DFT results

With r²SCAN, we obtain for Pb replacing C in orthorhombic Si2CN4 (Aea2) (remark: the spin is unsure) a local magnetic moment on the Pb atom in charge state -1, within its PAW sphere of 0.07 μ_B and a local magnetic moment on the Pb atom in charge state -3, within its PAW sphere of 0.09 μ_B.